DFT results

LDA run on w-BN in P63mc finished: energy relative to the P63/mmc structure = -46.67 meV/atom